Simulation summary

diamond cubic Si [Fd-3m], Bi on Si's site next to Zn on Si's site, charge 0, spin 1/2, about Cs symmetry, nucleus: Zn with 3 Si at 2.33 to 2.44 Å and 1 Bi at 2.66 Å, part of the defect, 2.44 Å from the atom with the most spin; r²SCAN on HSE06 geometries (remark: probably depends on the cell's size; the isotropic part lacks core polarization); ⁶⁷Zn Fermi contact parameter a -13.9 MHz; ⁶⁷Zn dipolar hyperfine coupling T (A∥ = a_iso + 2T) 8.60 MHz
4H-SiC [P63mc], Ge on Si's site next to a vacancy of C, on the hexagonal site of Si and the quasi-cubic site of C, net spin 1 μB at charge +1 and 0 μB at charge 0; r2SCAN meta-GGA (remark: from an extrapolated curve; such barriers missed their lab check, and real ones can be far lower); classical e⁻ capture barrier (CCD curve crossing, q_initial = +1) 0.24 eV; classical barrier to hole trapping by the defect in charge state 0, from configuration-coordinate curves 0.30 eV
Ta [Im-3m], Re randomly substituted for Ta, concentration of 12.0 per 100 host sites; DFT (PBEsol); d_min(Re–Re) 2.76 Å; smallest separation between any rhenium atom and its nearest tantalum neighbour 2.71 Å; d_min(Ta–Ta) 2.74 Å
interstitial H near the interface of amorphous La2O3 on amorphous SiO2, 1.8 Å into the amorphous La2O3 from interface 2, bonded to 1 O at charge +1, bonded to 3 La at charge -1; HSE06 hybrid DFT (remark: one site in one model; the H stays a proton, with its electrons on the stack's own atoms); spin-only total magnetic moment of the supercell, charge state 0 1 Bohr magnetons; shortest interatomic distance from the H atom to a bonded neighbour, O, charge state 0 0.988 Å; Q(H) from IAO analysis, charge state 0 0.34 e; maximum Hirshfeld spin moment on a single atom (La), charge state 0 0.30 Bohr magnetons
bare InP(110), N atom (in C6H18N3Sn; bonded to 2 C and Sn) of reacted Sn(NMe2)4 (split into C6H18N3Sn (on In) and C2H6N (on P)), coverage 0.68 per nm²; PBEsol ΔSCF on r²SCAN+rVV10 geometries (remark: not checked against measurements; other products may be lower); N 1s core-level shift relative to N bonded to 2 C and Sn in gas-phase Sn(NMe2)4 -1.13 eV
gas-phase dissociative electron attachment e⁻ + ScCl2(NMe2) → ScCl2⁻ + NMe2; r²SCAN-D4//ωB97X-D3(BJ) (remark: not checked against measurements); 0 K thermochemical limit for the reaction 2.38 eV
MoF5* on CO-precovered Mo(110), 10.7 CO nm⁻², 1.12 nm² of surface per periodic cell; r²SCAN+rVV10//rev-vdW-DF2 (remark: the same calculation in rev-vdW-DF2 missed its lab check on clean surfaces; an adsorbed state may be short-lived; it may split as it lands; it binds differently on the clean surface); shift in adsorption energy vs. the clean surface (positive if weaker) 2.72 eV
a-InGaZnO (In:Ga:Zn = 2:3:1), O atom (neighbours Ga at 1.84 Å (which has 4 O), Ga at 1.86 Å (4 O), Ga at 2.00 Å (4 O); 3.69 Å from the defect) at interstitial H (charge -1; as H on metal; nearest metals Ga at 1.7 Å, Zn at 1.8 Å, Ga at 2.7 Å, Ga at 3.1 Å and In at 3.2 Å); HSE06 on r²SCAN geometries (remark: such values missed their lab check; a learned potential made the glass; usually not the lowest form at this charge); oxygen-17 quadrupolar coupling C_Q 4.97 MHz; quadrupolar asymmetry parameter ηQ 0.68
amorphous Hf2Si2O5N2, reaction Si-O + HBr → Si-Br + H-O of one molecule with one Si-O bond, at one 1.6 Å bond picked for a low transition state and for a low product, with the attacked Si bonded to 3 O and 1 N, and the leaving O to 1 Si and 1 Hf at an angle of 137° to the bond; r²SCAN on r²SCAN+rVV10 geometries (remark: barely checked against measurements; a learned potential made the glass; other bonds change too; probably about 0.2 eV too low, to judge by coupled cluster on molecules; the search is unsure in glasses with a metal; the highest of 2 saddles; includes the molecule's move from another atom, where it may react more easily; the attacked bond doesn't fully break); activation energy relative to the molecule's lowest-energy state next to the bond 0.42 eV
wurtzite Al0.75Y0.25N(0001) film sandwiched between C-terminated TaC(111) electrodes under short-circuit conditions, 8-cation-plane alloy film, zigzag-chain minority-cation order, TaC (rock salt) strained to match, abrupt contacts, single-domain state, planes indexed from the contact P points away from; r²SCAN+rVV10 (remark: not checked against measurements; the electrode is strained by up to 6.2%); N(EF) in cation plane 7 0.0019 per eV per cation; N(EF) in cation plane 8 0.0083 per eV per cation
single W adatom on the Cu(100) surface alloy with 25 at.% Ni in the outermost layer; r²SCAN+rVV10 (remark: functionals disagree on its spin; the added element's arrangement is assumed); shortest distance to an Ni atom at the most stable adsorption site 2.25 Å; adatom height at the lowest-energy site, relative to the outermost atom of the clean surface 1.53 Å; Bader partial charge at the energetically preferred site 0.35 e; absolute Hirshfeld spin moment of the adatom at its most stable site 2.29 Bohr magnetons
amorphous In-Zn oxide (In:Zn = 1:2), Zn atom (neighbours O at 1.92, 1.94, 1.98 and 2.00 Å; nearest metal Zn at 2.88 Å; 2.71 Å from the defect) at interstitial H (charge +1; as a hydroxyl; nearest metals Zn at 2.3 Å, Zn at 2.5 Å, Zn at 2.5 Å, In at 2.6 Å and Zn at 2.7 Å); r²SCAN ΔSCF (remark: not checked against measurements; a learned potential made the glass; without the cell's charged background, about 0.2 eV higher per unit of positive charge); ΔBE(Zn 2p) relative to the Zn mean in the defect-free film 0.06 eV